{"formula": "amorphous InGaZnO_x (In/Ga/Zn molar ratio 1/3/2)", "case": "O atom (bonded to 2 Ga and 1 Zn; to 3 Ga and 1 Zn without the defect; 3.15 Å from the defect) at an O vacancy (charge 0; the missing O was bonded to 2 In, 1 Ga and 1 Zn; nearest metals In at 1.8 Å, In at 1.9 Å, Ga at 2.2 Å, Zn at 2.5 Å and Ga at 3.6 Å)", "xc": "HSE06 on r2SCAN geometries", "remark": "such values missed their lab check; a learned potential made the glass", "quadrupole coupling C_Q of ¹⁷O [MHz]": -4.23}
{"formula": "amorphous InGaZnO_x (In/Ga/Zn molar ratio 1/3/6)", "case": "O atom (neighbours Zn at 1.91 Å (which has 3 O), Zn at 1.97 Å (4 O), Zn at 2.17 Å (4 O), In at 2.18 Å (5 O); 1.92 Å from the defect) at an O vacancy holding one H (charge 0; as H on metal; the missing O was bonded to 1 In and 2 Zn; nearest metals Zn at 1.8 Å, In at 2.2 Å, Zn at 2.5 Å, Zn at 2.8 Å and Zn at 3.0 Å)", "xc": "LAK on r2SCAN geometries", "remark": "a learned potential made the glass; it may ionize in a larger cell; this form is never the stable one in HSE06", "net s spin on the atom (in its PAW sphere) [electrons]": 0.009, "net p spin on the atom (in its PAW sphere) [electrons]": 0.080}
{"formula": "free-standing (001) slab of polar orthorhombic (Pca21) HfO2 with 6 cation layers", "case": "polar c axis, F⁻ adsorption on the positive face and F-for-O substitution on the negative face, 1 of each per 26 Å² surface cell", "xc": "r2SCAN+rVV10", "remark": "not checked against measurements", "surface stress along the cell's 5.01 Å edge (positive if tensile) [N/m]": 1.92, "surface stress perpendicular to the cell's 5.01 Å edge (positive if tensile) [N/m]": -0.59, "magnitude of the shear surface stress along the cell's 5.01 Å edge [N/m]": 2.57}
{"formula": "amorphous InGaZnO_x (In/Ga/Zn molar ratio 1/1/2)", "case": "Zn atom (neighbours O at 1.87, 1.89 and 1.94 Å; nearest metal Ga at 2.94 Å; 2.23 Å from the defect) at interstitial H (charge +1; as a hydroxyl; nearest metals Zn at 2.2 Å, Zn at 2.5 Å, In at 2.6 Å, In at 2.8 Å and In at 2.8 Å)", "xc": "LAK ΔSCF on r2SCAN geometries", "remark": "not checked against measurements; a learned potential made the glass; without the cell's charged background, about 0.2 eV higher per unit of positive charge", "core-level Zn 2p binding-energy shift (relative to its element's mean in the defect-free film) [eV]": 0.49}
{"formula": "Σ53 (950)[001] symmetric tilt grain boundary in fcc Cu", "xc": "LAK + Landauer transport", "remark": "the same calculation in r2SCAN missed its lab check", "specific resistance [fΩ m²]": 0.142, "mean electron reflection probability [%]": 14.1, "Landauer conductance per area [×10¹⁵ S/m²]": 0.9940}
{"formula": "Hf-substituted perovskite SrTiO3 (1 Hf on Ti sites per 4 formula units)", "case": "strained (110) film lattice-matched in plane to SrRuO3, P1 space group, indexed on the pseudocubic cell with a ≤ b", "xc": "PBEsol on r2SCAN+rVV10 geometries", "remark": "not checked against measurements; for one orientation of the dopants", "mean Born effective charge of Sr along a [e]": 2.52, "mean Born effective charge of Sr along b [e]": 2.54, "mean Born effective charge of Sr along c [e]": 2.55, "mean Born effective charge of Hf along a [e]": 6.42, "mean Born effective charge of Hf along b [e]": 6.40, "mean Born effective charge of Hf along c [e]": 6.56}
{"formula": "amorphous InGaZnO_x (In/Ga/Zn molar ratio 2/1/2)", "case": "O atom (neighbours Ga at 1.83 Å (which has 4 O), Ga at 1.95 Å (5 O), In at 2.21 Å (6 O); 3.92 Å from the defect) at an O vacancy (charge 0; the missing O was bonded to 2 In, 1 Ga and 1 Zn; nearest metals Zn at 1.5 Å, In at 1.9 Å, Ga at 2.5 Å, In at 2.6 Å and Zn at 3.1 Å)", "xc": "HSE06 on r2SCAN geometries", "remark": "such values missed their lab check; a learned potential made the glass; the sign means little, as η is near 1", "quadrupole coupling C_Q of ¹⁷O [MHz]": 4.35, "field-gradient asymmetry η": 0.99}
{"formula": "an isolated pair of neutral C and Si atoms", "case": "lowest electronic state found, classical scattering by the repulsive part of the potential, by centre-of-mass energy", "xc": "scalar-relativistic r2SCAN", "remark": "not checked against measurements", "momentum-transfer cross section (at 100 eV) [Å²]": 1.80, "momentum-transfer cross section (at 300 eV) [Å²]": 0.897, "momentum-transfer cross section (at 1000 eV) [Å²]": 0.374, "momentum-transfer cross section (at 3000 eV) [Å²]": 0.135}
{"formula": "electron-induced loss of a singly charged hydrogen cation from gas-phase HNO3 leaving neutral NO3 and 2 free electrons", "case": "parent molecule: nitric acid", "xc": "B2GP-PLYP-D3(BJ)//ωB97X-D3(BJ)", "remark": "this method's mean absolute error is over its lab check's limit", "thermochemical threshold energy at 0 K [eV]": 17.88}
{"formula": "fluorinated α-phase Al2O3(0001) with 10.2 F per square nanometre", "case": "top Al atom (originally bonded to 3 F and 3 O) carrying 2 OCH3 (the surface has 2 F fewer), after surface restructuring, in a cell of 1.37 nm²", "xc": "r2SCAN+rVV10", "remark": "the starting site has a lower form; the surface has many rebuilt forms, and lower ones may exist", "Bader charge of the Al atom [e]": 2.60, "total Bader charge of the ligands [e]": -1.68, "outward displacement of the Al atom [Å]": -0.05, "length of the Al atom's shortest bond to the surface [Å]": 1.75, "number of the Al atom's remaining bonds to the surface": 4}
{"formula": "polar orthorhombic (Pca21) ZrO2 with N on 3.12% of the anion sites and F on 3.12% of the anion sites", "case": "stress-free, Zr32O60N2F2 cell", "xc": "DFT-HSE06", "remark": "not checked against measurements", "lattice constant a [Å]": 5.270, "lattice constant b [Å]": 5.065, "lattice constant c [Å]": 5.098}
{"formula": "Si(111), with one H on each top Si atom", "case": "etch step (*Si)SiF3 + HF(g) + H2O(g) → *SiH + H2O(g) + SiF4(g) (HF breaking the last Si-Si back bond, with H2O as the proton's relay), 1.15 nm² cell", "xc": "HSE06-D3(BJ)//r2SCAN+rVV10", "remark": "r2SCAN+rVV10 missed its lab check on barriers; a lower path may exist", "activation barrier (from the adsorbed state) [eV]": 1.65, "transition-state energy (relative to the separated reactants) [eV]": 0.90, "reverse barrier (from the adsorbed products) [eV]": 2.22}
{"formula": "GaN", "case": "point defect Co_Ga, charge 0, spin 2, about Cs symmetry, nucleus: Ga with 4 N at 1.94 to 1.95 Å, 3.18 Å from the atom with the most spin, mean of 2 alike, the lower in isotropic coupling's size of 2 such", "xc": "DFT-HSE06", "remark": "the isotropic part lacks core polarization", "isotropic ⁶⁹Ga hyperfine coupling a [MHz]": 0.95, "axial ⁶⁹Ga hyperfine coupling b (A∥ = a + 2b) [MHz]": 0.79}
{"formula": "gaseous TiCp2HMe", "xc": "PBE0-D3(BJ)", "shortest Ti-C distance (centre to ligand) [Å]": 2.140, "longest Ti-C distance (centre to ligand) [Å]": 2.392, "Ti-H distance (centre to ligand) [Å]": 1.690, "intrinsic atomic orbital charge on the central Ti [e]": 1.14, "Bader charge on the central Ti [e]": 1.77}
{"formula": "amorphous InGaZnO_x (In/Ga/Zn molar ratio 3/1/2)", "case": "O atom (bonded to 2 In, 1 Ga and 1 Zn at 1.79 to 2.29 Å), defect-free, melt-quenched sample 4", "xc": "HSE06 on r2SCAN geometries", "remark": "such values missed their lab check; a learned potential made the glass", "quadrupole coupling C_Q of ¹⁷O [MHz]": -3.53}
{"formula": "Ru(10-11) with an adsorbed PhEt layer", "case": "1.59 nm² cell, PhEt: ethylbenzene", "xc": "rev-vdW-DF2", "remark": "not checked against measurements", "mean adsorption energy per adsorbate (negative if bound) (0.6 per nm²) [eV]": -2.85, "mean adsorption energy per adsorbate (negative if bound) (1.3 per nm²) [eV]": -2.74, "mean adsorption energy per adsorbate (negative if bound) (1.9 per nm²) [eV]": -2.63, "mean adsorption energy per adsorbate (negative if bound) (2.5 per nm²) [eV]": -2.46}
{"formula": "bixbyite In2O3", "sg": "Ia-3", "case": "Ni on In's site, charge 0, spin 1/2, on the In site with 6 O at a mean 2.18 Å, about Ci symmetry, nucleus: Ni with 6 O at 1.96 to 2.18 Å, part of the defect and with the most spin", "xc": "DFT-HSE06", "remark": "transition-metal guests' couplings missed their lab check; much of the isotropic part may be the PAW potential's error; the orbital term is left out, and may be large", "isotropic ⁶¹Ni hyperfine coupling a [MHz]": 38.6}
{"formula": "aqueous cleavage of the Si-O bond of Si(OH)3-OH by acetic acid", "case": "plus 3 explicit H2O, etchant conc. 1 M, proceeding associatively", "xc": "LC-ωPBE-D3(BJ)/SMD//B3LYP-D4", "remark": "this method missed its lab check; the change with temperature is unreliable", "log10 of the Eyring rate per bond in s⁻¹ (80 °C, 1 mol/L of etchant)": 1.2}
{"formula": "the reaction cyclo[C(CH)CHCHCHCH]* → cyclo[C(C)CHCHCHCH]* + H* on Ir(111)", "xc": "rev-vdW-DF2", "remark": "not checked against measurements", "reaction energy (each species adsorbed separately) [eV]": 0.02}
{"formula": "gaseous SiCl3(SH)⁺", "case": "doublet, cation of: trichloro(sulfanyl)silane", "xc": "ωB97X-D3(BJ)", "Hirshfeld spin population on the sulfanyl ligand": 0.91}
{"formula": "gas-phase DEA reaction ZrHF3 + e⁻ → ZrHF2⁻ + F", "xc": "ωB97M-V//ωB97X-D3(BJ)", "remark": "not checked against measurements", "thermochemical threshold energy at 0 K [eV]": 6.01}
{"formula": "gaseous Mo(MeCp)(CO)⁺", "case": "triplet, cation of: carbonyl(methylcyclopentadienyl)molybdenum", "xc": "ωB97X-D3(BJ)", "zero-point energy [eV]": 3.292}
{"formula": "B1-MgO/B1-CaO (111) superlattice", "case": "R-3m structure, 1/1 cation layers per period, no external stress, a ≤ b ≤ c in pseudocubic notation", "xc": "DFT-PBEsol", "remark": "the same calculation in PBEsol on the r2SCAN+rVV10 structure missed its lab check", "optical permittivity along a": 3.65, "optical permittivity along b": 3.65, "optical permittivity along c": 3.65}
{"formula": "4H-SiC (P63mc) doped with 7.6×10²⁰ cm⁻³ As (1.56% of the Si sublattice)", "case": "ordered neutral k-site dopants, 4 C neighbors, undoped-host lattice (r2SCAN), site sym. 3m, w/o SOC", "xc": "LAK on r2SCAN geometries", "remark": "not checked against measurements; another form is close in energy, and other methods may prefer it", "shift of the valence band edge on doping (aligned at the host's cores) [eV]": -0.023, "spectral weight kept by the valence band edge [%]": 99, "share of the valence band edge on As [%]": 0.2, "shift of the conduction band edge on doping (aligned at the host's cores) [eV]": -0.067, "spectral weight kept by the conduction band edge [%]": 89, "share of the conduction band edge on As [%]": 3.5}